α-CF4 [C2/c] (scheme: MBD, parts: molecules) was studied in HSE06+MBD, where its lattice energy in HSE06+MBD equals 15.6 kJ/mol.